Computed values

| formula | space group | system | theory | remark | result |
|---|---|---|---|---|---|
| elementary step SiH₂SiH₂_ad → 2 SiH₂_ad on Si-terminated Mo₃Si(110) | - | - | harmonic transition-state theory on optB88-vdW//rev-vdW-DF2 | the same calculation in rev-vdW-DF2 missed its lab check on barriers; a lower path, on which other bonds change too, may exist | log10 of the forward rate constant in s⁻¹ (200 °C) 5.8; log10 of the forward rate constant in s⁻¹ (300 °C) 6.9; log10 of the forward rate constant in s⁻¹ (400 °C) 7.8; log10 of the backward rate constant in s⁻¹ (300 °C, per site at unit coverages) 5.3 |
| gaseous MoFCl2⁺ | - | triplet, cation of: dichlorofluoromolybdenum | ωB97X-D3(BJ) | - | harmonic wavenumber (mode 1 of 6 in ascending order) 65 cm-1; harmonic wavenumber (mode 2 of 6 in ascending order) 78 cm-1; harmonic wavenumber (mode 3 of 6 in ascending order) 135 cm-1; harmonic wavenumber (mode 4 of 6 in ascending order) 481 cm-1; harmonic wavenumber (mode 5 of 6 in ascending order) 494 cm-1; harmonic wavenumber (mode 6 of 6 in ascending order) 807 cm-1 |
| β-Si3N4(0001) with 6.0 NH2 and 6.0 NH per nm² | - | band of the scissor of NH2 bonded to Si (2 modes per cell) at the reacting site before the step N-H* + SiMe2(NMe2)2 → N-SiMe2(NMe2)* + HNMe2, 1.5 nm² cell | r2SCAN+rVV10 | such values missed their lab check in r2SCAN+rVV10 | harmonic wavenumber (intensity-weighted mean) 1529 cm-1; harmonic wavenumber with D in place of H 1147 cm-1 |
| missing oxygen atom in amorphous In-Ga-Zn oxide with In, Ga and Zn in the atomic ratio 3:1:1 | - | structure 2, 168 atoms per cell, E_F = E_C, μ = ½E(O₂) | HISS | a learned potential made the glass; not checked against measurements | lowest formation energy plus long-range migration barrier (charge +2) 3.54 eV |
| BHI adsorbed on Mo(321) | - | - | rev-vdW-DF2 | - | net Bader charge on the adsorbate -0.79 e; work function change on adsorption (one adsorbate per 1.11 nm²) -0.07 eV; highest harmonic wavenumber of the adsorbate 1856 cm-1 |
| a 2-atom Cu cluster on bare AlN(10-10) | - | lowest form found, unreacted with the surface | r2SCAN+rVV10 | this method missed its lab check; the flat form isn't level | binding energy per atom against isolated adatoms (positive if bound) 0.41 eV; energy to detach one atom as an isolated adatom 0.82 eV; energy per atom relative to the bulk metal 1.23 eV; binding energy per atom against free atoms (positive if bound) 2.90 eV |
| hydroxylated hexagonal La2O3(0001), with 10.0 OH per nm² | - | reaction O-H* + O-HfCl3* → (O)2HfCl2* + HCl (later ligand exchange; following O-H* + HfCl4 → O-HfCl3* + HCl; the grafted Hf is bonded to one O and two OH of the surface), 1.20 nm² cell | RPBE//r2SCAN+rVV10 | not checked against measurements | reaction energy (to the separated products) 1.32 eV; reaction energy (to the separated products, at the best site found) 1.18 eV; reaction energy (to the adsorbed products, before desorption) 1.24 eV; desorption energy of the gaseous product 0.07 eV |
| decomposition of surface-bound Ru(CH₂CHCHCH₂) to surface-bound Ru(CH₂CHCCH₂) and hydrogen adatom on Ru(101̄5) | - | - | rev-vdW-DF2 | this method puts whole depositions too far uphill | reaction energy (each species adsorbed separately) 0.14 eV |
| gas-phase dissociative electron attachment e⁻ + GeMe2(vinyl) → GeMe2⁻ + C2H3 | - | - | PBE0-D3(BJ)//ωB97X-D3(BJ) | not checked against measurements | thermochemical threshold energy at 0 K 1.94 eV |
| shorted metal-ferroelectric-metal structure of Pca2_1 ZrO₂(001) with Mo(110) as top and bottom electrodes | - | ferroelectric thickness 8 cation layers, mismatch strain applied to the bcc Mo metal, abrupt junctions, one domain, P referred to centrosymmetric cubic fluorite | TASK on r2SCAN+rVV10 geometries | the same calculation in r2SCAN+rVV10 missed its lab check; includes any change in the interface's bonding | change in the electron barrier on polarization switching (pointing away from the electrode minus toward it) 0.19 eV |
| one Ta atom replacing one Si atom 4.5 Å under the Si-terminated (011) face of IrSi | - | crystal axes b, a, c in order of increasing length | RPBE on rescaled rev-vdW-DF2 geometries | the same calculation in rev-vdW-DF2 missed its lab check on pure metals; a whole plane shifted sideways, so it may depend on the slab's size | substitution energy (Ta taken from solid Ta, Si returned to solid Si) 0.91 eV |
| elementary step CHNH₂* + * → CHNH* + H* on θ-CuAl₂(001) with Al termination | - | - | r2SCAN+rVV10//rev-vdW-DF2 | the same calculation in rev-vdW-DF2 missed its lab check | activation barrier from the adsorbed reactant 1.46 eV |
| amorphous In-Ga-Zn oxide (In:Ga:Zn = 2:2:1) | - | O atom (bonded to 1 In and 2 Ga; 2.79 Å from the defect) at interstitial H (charge +1; as a hydroxyl; nearest metals In at 2.3 Å, Ga at 2.6 Å, In at 2.6 Å, In at 2.7 Å and Ga at 2.9 Å) | HSE06 on r2SCAN geometries | such values missed their lab check; a learned potential made the glass | quadrupole coupling C_Q of ¹⁷O 5.41 MHz |
| α-Al2O3 | R-3c | Sb on Al's site, charge -2, Sb relaxed off the site, no free-carrier scattering, averaged over directions | r2SCAN + T-matrix and Boltzmann transport | this method missed its lab check on dopants that give free carriers; the defect's scattering is probably a little low; may not be converged in the phonon mesh; the change in the bonds probably reaches beyond the atoms calculated | lattice thermal conductivity at 300 K (1e17 defects/cm³) 39.5 W/(m K); lattice thermal conductivity at 300 K (1e18 defects/cm³) 39.1 W/(m K); lattice thermal conductivity at 300 K (1e19 defects/cm³) 35.8 W/(m K); lattice thermal conductivity at 300 K (1e20 defects/cm³) 23.7 W/(m K); lattice thermal conductivity at 300 K (1e21 defects/cm³) 9.98 W/(m K) |
| Al-substituted m-phase Hf₀.₅Zr₀.₅O₂ (P21/c) with an Al cation fraction of 6.25% and a compensating O-vacancy fraction of 1.56% | - | polar-phase (001) in-plane lattice, ε_∥ = -3%, this phase in its lowest-energy epitaxial orientation, single quasirandom Hf₁₅Zr₁₅Al₂O₆₃ supercell | HSE06 on r2SCAN+rVV10 geometries | not checked against measurements | energy relative to the polar Pca21 film -51.2 meV per formula unit |
| an isolated pair of neutral Al and Sr atoms | - | lowest electronic state found, relative to the separate atoms | scalar-relativistic r2SCAN | not checked against measurements | interaction energy (1.1 Å apart) 75.23 eV; interaction energy (1.2 Å apart) 52.28 eV; interaction energy (1.3 Å apart) 36.07 eV; interaction energy (1.4 Å apart) 25.04 eV; interaction energy (1.5 Å apart) 17.57 eV; interaction energy (1.6 Å apart) 12.51 eV |